Zn$_{2}$In$_{2}$O$_{5}$ (zinc indium oxide) [R3m, No. 160], (11$\bar{2}$0) facet, thickness t = 6.9 Å by r²SCAN+D3(BJ)-ATM → IP 5.85 eV
AcBrFI, atomically thin sheet by SOGGA (remark: doubtful) → IP 6.62 eV
Ge4Se3Te [P21/m], sheet, 2 layers by rev-vdW-DF2 → IP 4.68 eV
GeSe, Al substituting for Ge in a sheet, 6.25% Al by r²SCAN+rVV10 (remark: doubtful) → IP 4.96 eV
HfNb$_{2}$TiO$_{8}$ (hafnium niobium titanium oxide) [Cmm2, No. 35], (010) facet, thickness t = 10.1 Å by r²SCAN+D3(BJ) → IP 4.00 eV
AcAt$_{3}$, (0001)-oriented slab, ~12 Å thick, outermost At replaced by I by r²SCAN → IP 5.86 eV
As$_{2}$Ga$_{3}$In$_{2}$N$_{3}$ [Cm, No. 8], (010) facet, thickness t = 7.2 Å by r²SCAN+D3(BJ)-ATM → IP 5.26 eV
As$_{2}$In$_{5}$PSb$_{2}$ [Imm2, No. 44], (100) facet, thickness t = 4.4 Å by HSE → IP 5.43 eV